At the r2SCAN-D4//ωB97X-D3(BJ) level, the gas-phase reaction HfCpCl3 + Si(CH3)(OSiH3)3 → Hf(CH3)CpCl2 + SiCl(OSiH3)3 (second reactant: a molecular model of a methyl; surface modeled: a low-k organosilicate) (remark: not checked against measurements; another of the model's groups binds in the highest saddle, which may lie too low) shows an activation enthalpy at 298 K (from separated reactants, singlet path) of 162.8 kJ/mol.
At the RPBE on rescaled r2SCAN geometries level, interstitial phosphorus in tetragonal CuAl2 (copper dialuminide) in I4/mcm, #140 (PH3 and H2 partial pressures of 1 bar each, compound formation neglected) (remark: not checked against measurements) shows a log10 of the solubility in P atoms per host atom (100 °C) of -11.8, a log10 of the solubility in P atoms per host atom (400 °C) of -6.1 and a log10 of the solubility in P atoms per host atom (800 °C) of -3.3.
According to r2SCAN+rVV10, r-TiO2 (rutile phase) ((110) film strained 50% of the way to the lattice of MoO2, space group Imma, the ideal rutile cell's axes a ≤ b) (remark: this method missed its lab check; r2SCAN+rVV10 missed a lab check of how strain shifts anatase's soft mode; undoped rutile TiO2 comes out much too soft) has a soft-mode frequency along a of 118 cm-1, a soft-mode frequency along b of 118 cm-1, a soft-mode frequency along c of 116 cm-1, a soft-mode share of the ionic permittivity along a of 0.18, a soft-mode share of the ionic permittivity along b of 0.18 and a soft-mode share of the ionic permittivity along c of 0.20.
According to r2SCAN on r2SCAN+rVV10 geometries, an O atom (bonded to C and Hf; one of 4 alike) of intact adsorbed Hf(OEt)4 on β-Si3N4(0001) with 6.0 NH2 and 6.0 NH per nm² (coverage 0.67 per nm²) has a Bader charge of O (ground state) of -1.24 e, a Bader charge of O (with the core hole, counting its charge) of -0.71 e, an adsorbate's gain of Bader electrons with the core hole (which overstates the charge transfer) of 0.07 and a range of the initial-state O 1s shifts over the like atoms (highest less lowest) of 0.39 eV.
According to RPBE on rescaled r2SCAN geometries, F trapped at a vacancy of Ti in TiN in Fm-3m (F next to 3 Ti and 4 N, including the vacancy's formation, F taken from HF with release of H2, removed Ti referred to the pure element) (remark: not checked against measurements) has a solution energy (without zero-point energy) of 6.45 eV and a solution energy (with zero-point energy from r2SCAN) of 6.42 eV.
At the HSE06-D3(BJ)//r2SCAN+rVV10 level, the etch step (*Si)3Si(OH) + HBr(g) → (*Si)3SiBr + H2O(g) (HBr replacing OH) on OH/Si(111) at 1 ML coverage (one OH on every topmost Si) (A_cell = 1.15 nm²) (remark: r2SCAN+rVV10 missed its lab check on barriers; a higher saddle may lie on the way; the saddle covers only a later part of the step; the saddle covers only part of the step) shows a reverse barrier (from the adsorbed products) of 0.50 eV.
According to optB88-vdW//r2SCAN+rVV10, the reaction [C5H14NSi]* + HfI4 → I* + [C5H14NSi]HfI3* at a full inhibitor layer of (dimethylamino)trimethylsilane (bound by SiMe3(NMe2) → SiC5H14N* + ½ H2; 2.0 per nm²) on clean (110) facet of W (in-plane cell area 1.48 nm²) (remark: not checked against measurements) has a reaction energy (from the separated reactants to the adsorbed products) of -0.44 eV.
According to r2SCAN+rVV10, the reaction HCl(g) → Cl(surface) + 1/2 H2(g) on initially bare Cu(100), after adsorbing 7.9 Cl per nm² (1.01 nm² cell) (remark: this method missed its lab check) has a mean reaction energy (from zero up to this coverage) of -1.46 eV.
At the HSE06 on r2SCAN geometries level, an O atom (bonded to 2 In, 1 Ga and 1 Zn at 1.90 to 2.32 Å) in amorphous indium gallium zinc oxide with an atomic ratio of In:Ga:Zn = 4:1:1 (non-defective cell, melt-quench realization 3) (remark: such values missed their lab check; a learned potential made the glass) shows a quadrupole coupling C_Q of ¹⁷O of -3.06 MHz.
At the r2SCAN-D4/SMD//B3LYP-D4 level, the aqueous reaction CH3C(O)OOH + SiH2(CH3)(SiH2OH) → CH3COOH + SiH2(CH3)(OSiH2OH) (undissociated molecules at 1 mol/L in pure water, no explicit solvent) (remark: checked against only a few measurements) shows a Gibbs energy of reaction at 25 °C of -532.3 kJ/mol.
At the HSE06 ΔSCF on r2SCAN geometries level, an O atom (neighbours Ga at 1.85 Å (which has 4 O), Zn at 1.91 Å (4 O), Zn at 1.93 Å (4 O)) in amorphous Ga-Zn oxide (Ga:Zn = 1:5) (defect-free, quenched sample 2) (remark: not checked against measurements; a learned potential made the glass) shows a core-level O 1s binding-energy shift (relative to its element's mean in the defect-free film) of -0.12 eV.
According to PBE0-D3(BJ)/SMD//B3LYP-D4, HF-induced Ge-H cleavage in Ge(GeH3)F2-H (Ge cluster model, aqueous) (associative pathway, 3 additional explicit waters, etchant concentration 1 mol/L) (remark: this method missed its lab check) has a Gibbs energy of the reactant complex relative to the separated reactants (25 °C) of 26.1 kJ/mol, a Gibbs energy of the first transition state relative to the separated reactants (Ge-F forms and H transfer, 25 °C) of 28.7 kJ/mol, a Gibbs energy of the intermediate relative to the separated reactants (adduct, 25 °C) of 28.2 kJ/mol, a Gibbs energy of the second transition state relative to the separated reactants (Ge-H breaks and H transfer, 25 °C) of 109.8 kJ/mol and a Gibbs energy of the product complex relative to the separated reactants (25 °C) of 6.3 kJ/mol.
At the r2SCAN+rVV10 level, hydroxylated monoclinic ZrO2(-111) (4.5 bridging OH per nm²) with adsorbed PH3 (coverage 0.75 × 10¹⁴ cm⁻², molecular state) shows a deformation energy of the surface of 0.06 eV, a deformation energy of the adsorbate of 0.03 eV, an interaction energy of the deformed adsorbate and surface of -0.69 eV, a nonlocal dispersion term of the adsorption energy of -0.19 eV, a zero-point energy change on adsorption of 0.06 eV and a highest harmonic wavenumber of the adsorbate of 2453 cm-1.
At the HSE06 level, a hydrogen atom occupying an antimony lattice site in cubic AlSb (aluminium antimonide) in F-43m, #216 (relaxed off-site H, interstitial–vacancy-like configuration, defect charge -2) (remark: from a small supercell, whose images affect the defect strongly) shows a distance from H to Al (the nearest Al among the neighbors of H and of its starting site) of 1.66 Å, a distance from H to Al (the 2nd nearest Al among the neighbors of H and of its starting site) of 1.86 Å, a distance from H to Al (the 3rd to 4th nearest Al among the neighbors of H and of its starting site) of 3.31 Å and a distance from H to Sb (the 2 nearest Sb among the neighbors of H and of its starting site) of 3.41 Å.
At the RPBE on r2SCAN+rVV10 geometries level, one Mo atom on free-standing monolayer 1H-MoS2 with two S vacancies, one in each face and as close as they can be, at 4% biaxial tension (remark: not checked against measurements; assumes that the spin changes freely; leaving the opening costs more) shows a barrier to pass through the sheet from where it lands of 1.27 eV and a barrier to pass through the sheet from its deepest site of 1.49 eV.
At the ωB97M(2)//PBE0-D3(BJ) level, the gas-phase reaction BiH2(OMe) → BiH + MeOH (remark: not checked against measurements; the products need a change of spin) shows an activation enthalpy at 298 K (one step) of 150.5 kJ/mol.
According to scalar-relativistic r2SCAN, the K + Zr system (two neutral atoms in free space) (lowest electronic state found, relative to the separated-atom limit) (remark: not checked against measurements; r2SCAN's free Zr atom has a configuration that isn't the lowest in CCSD(T)) has an interaction energy (1.6 Å apart) of 13.79 eV, an interaction energy (1.8 Å apart) of 6.373 eV, an interaction energy (2 Å apart) of 2.902 eV, an interaction energy (2.2 Å apart) of 1.305 eV, an interaction energy (2.4 Å apart) of 0.511 eV and an interaction energy (2.6 Å apart) of 0.040 eV.
At the ωB97M-V/C-PCM//B3LYP-D4 level, H2PO4⁻-assisted hydrolysis of the Si–O bond in SiF3-OSi(OH)3 (SiO2 cluster model) in aqueous solution (microsolvated by 3 extra waters, 1 mol/L etchant, associative route, not the most favorable path found) (remark: this method missed its lab check; the vibrations don't confirm a saddle) shows a Gibbs energy barrier at 25 °C (largest rise from the reactants or any minimum reached first) of 53.7 kJ/mol.
According to PBE0-D3(BJ)//ωB97X-D3(BJ), the gas-phase dissociative electron attachment e⁻ + BCl2(OtBu) → BCl(OtBu)⁻ (as loosely held pieces) + Cl (remark: not checked against measurements) has a thermochemical threshold energy at 0 K of 4.00 eV.
According to DD-RSH-CAM, B on Te's site in α-As2Te3 in C2/m (on the 4i site with 3 As neighbours at a mean 2.80 Å) (remark: this charge state isn't settled) has a distance from the B atom to its nearest neighbour, As (charge +3) of 2.03 Å, a displacement of the B atom from the lattice site (charge +3) of 2.64 Å, a distance from the B atom to its nearest neighbour, As (charge +1) of 2.03 Å and a displacement of the B atom from the lattice site (charge +1) of 2.52 Å.
According to rev-vdW-DF2//r2SCAN+rVV10, the reaction Hf(NMe2)4 → HfC8H24N4(H)* (in which the surface's O-H bond parts, with what it took from the surface in brackets; Hf(NMe2)4 = tetrakis(dimethylamido)hafnium) at a full inhibitor layer of aniline (bound by aniline + OH* → C6H6N* + H2O; 4.2 per nm²), less one molecule per cell, on OH-terminated amorphous HfO2 (6.7 OH nm⁻²) (in-plane cell area 1.19 nm²) (remark: not checked against measurements; from a constrained structure, not a true saddle; one patch of a glass that a learned potential made) has a transition-state energy (relative to the separated reactants) of -0.62 eV, an activation barrier (from the adsorbed state) of 0.12 eV and a shift of the transition-state energy by the inhibitor (inhibited less uninhibited surface, each at its best site) of 1.25 eV.
According to rev-vdW-DF2, subsurface interstitial N under the Mo(110) surface (the most weakly bound atom of an adsorbed layer of 5.3 N atoms/nm² (3 per cell), with the others left on the surface, most stable site up to 2.15 Å deep) has a largest displacement of a host atom (in the cell, from all its N atoms together) of 0.69 Å and a strain energy of the host lattice (in the cell, from all its N atoms together) of 2.11 eV.
At the r2SCAN + T-matrix and Boltzmann transport level, a niobium atom occupying a zinc lattice site in wurtzite zinc(II) oxide in P6_3mc, #186 (1E20 defects/cc, defect charge +3, free-carrier scattering off) (remark: this method missed its lab check on dopants that give free carriers; the defect's scattering is probably a little low; the change in the bonds probably reaches beyond the atoms calculated) shows a lattice thermal conductivity at 300 K (perpendicular to c) of 23.5 W/(m K) and a lattice thermal conductivity at 300 K (along c) of 22.8 W/(m K).
At the CCSD(T)//ωB97X-D3(BJ) level, the appearance of O⁺ from gaseous RhOI under electron impact (co-products: RhI + 2 e⁻) (remark: not checked against measurements; a large triples correction) shows a thermochemical threshold energy at 0 K of 17.36 eV.